formula  symmetry  system  theory  remark  result
orthorhombic perovskite CaHfO3  -  (100) surface  r2SCAN+rVV10  -  surface energy 1.7 J/m²
TlCl3  C2/m  -  r2SCAN+rVV10  -  volume 28 Å³ per atom
Zn3Al3O8  R-3m  -  r2SCAN  -  volume 10 Å³ per atom
Pb2O3  P21/c  (100) surface, slab: large  the study of adsorption in HSE06 (starting from r2SCAN's structures)  -  adsorption energy of OH by HSE06 1.85 eV
In8Bi  I4/mmm  (110) surface  r2SCAN+rVV10  -  surface energy 0.5 J/m²
weberite Ca2Sb2O7  -  hydrogen interstitial  derived from HSE06, and from the study of a defect (r2SCAN, against HSE06's band edges, with one trapped carrier's self-interaction removed), and from the study of a defect (r2SCAN, against HSE06's band edges)  -  formation energy of H⁺ at hydrogen's donor level 1.72 eV
GaPHCl  P-3m1  -  r2SCAN+rVV10  -  formation energy -0.6 eV per atom
NaLiNd7Al3O16  Cm  -  r2SCAN  -  volume 12 Å³ per atom
LiIr4Bi12  Im-3  -  r2SCAN+rVV10  -  formation energy -0.1 eV per atom
W6GeSi  Pmma  (001) surface  r2SCAN  on (001)  barrier to splitting gaseous H2O in r2SCAN 0.00 eV
ZrNbC2  P63/mmc  (11-28) surface  r2SCAN  -  surface energy 2.4 J/m²
K3YRh2Te6  C2/m  -  r2SCAN+rVV10  -  formation energy -1.0 eV per atom